Simulation summary

We ran PET-OMat-S (machine-learned potential) on CdCu3O4 (P3m1) and found that its lowest optical phonon at the zone centre (negative if imaginary) is 24.08 cm⁻¹.

When ordered Na₀.₅Li₂.₅As (P3m1, #156) is calculated with PET-OMat-S+D3(BJ) (machine-learned potential), the lowest optical phonon at the zone centre (negative if imaginary) is 81.18 cm⁻¹.

When Mg₃SeTe₂ (P6̄m2, #187) is calculated with MACE-MPA-0 (machine-learned potential), the lowest optical phonon at the zone centre (negative if imaginary) is 15.63 cm⁻¹.

We ran PET-OMAD-S (machine-learned potential) on Na3PS2Se2 (Fmm2) and found that its lowest optical phonon at the zone centre (negative if imaginary) is 71.33 cm⁻¹.